First-principles data

FrNa2PS4 [I-42m, #121] by HSE06 hybrid DFT -> calculated E_g^dir 3.82 eV, calculated band gap with SOC 3.71 eV, calculated E_g^dir (with SOC) 3.81 eV